Calculated properties

Q: What does PBE0@PBE give for a nanosheet of InGaSSe in R3m, No. 160 (4 layers)?
A: The computed band gap is 1.77 eV.

Q: What does PBEsol give for the (100) facet of Co-Cu compound CoCu₂ in I4/mmm, No. 139 (6.1 Å film)?
A: The work function is 4.58 eV.